Calculated properties

SrAgGa6 [No. 123] by r²SCAN+SOC → mean atomic volume 20 Å3/atom
KZn4P3 [R-3m], Se substituting for P (6-fold site), 1 in 12 by DFT-LDA (remark: doubtful: it includes the strain energy of another functional's geometry) → ΔE_sub -0.1 eV
RuAl2 [No. 139], point defect Sb_Al, 1 out of 32 by PBEsol+DMFT → maximum long-time d-shell magnetic moment in the paramagnetic phase 0.157 μB, highest instantaneous on-site magnetic moment of the d electrons 1.403 μB
Y3NiGa3Sn2(10-10) surface [No. 189], film thickness 18.7 Å by r²SCAN → electron work function 3.4 eV
Ga3Al2N3As2 [No. 8] by GGA-PBEsol → formation energy per atom -0.5 eV per atom
4H-silicon carbide [No. 186] by GW (G₀W₀@r²SCAN) → computed width of the largest electronic gap close to EF 3.211 eV, computed electronic gap between occupied and empty levels 3.211 eV; vs observed: band gap = 3.26 eV (4H, below 5 K)
TiNb2Mo(110) surface [No. 225], film thickness 9.1 Å by GGA-PBEsol → electron work function 4.5 eV
PdCoO2 delafossite, point defect C_i^{0}, 28-atom supercell, elemental reference states by GGA-PBEsol → E_form 3.7 eV
DyCu2Si2(100) surface [No. 139], film thickness 3.9 Å by PBEsol+SOC → magnetic moment per atom 0.9 μ_B/atom
Bi2InO4F(010) surface [No. 12], film thickness 3.4 Å by GGA-PBEsol → electron affinity (EA) 3.2 eV
Lu4PdPt3Si4 [No. 5] by r²SCAN → mean interatomic distance between platinum and its 3 nearest neighbouring atoms 2.350 Å, mean interatomic distance between palladium and its 3 nearest neighbouring atoms 2.355 Å
TaNbNi2 [No. 74] by MACE-MPA-0 (machine-learned potential) → polycrystalline transverse sound velocity 2.260 km/s, θD from the mean sound velocity 309.3 K
InAl5P6 [No. 21], point defect v_P^{0} (next to 4 Al), 24-atom supercell, elemental reference states by WC (remark: doubtful: it includes the strain energy of another functional's geometry) → E_form 4.1 eV
CaGa4O7 [No. 15], point defect Rh_Ga (site 2 of 2), 1 out of 8 by HSE (remark: doubtful) → computed width of the largest electronic gap close to EF 2.463 eV
Au3Ag5In4 [No. 156], point defect v_Ag^{0} (next to 12 Ag), 48-atom supercell, elemental reference states by HSE (remark: doubtful: it includes the strain energy of another functional's geometry) → E_form 0.9 eV
NbCl3Br [No. 12] by HSE06+D3 → mean interatomic distance between niobium and its 6 nearest neighbouring atoms 2.458 Å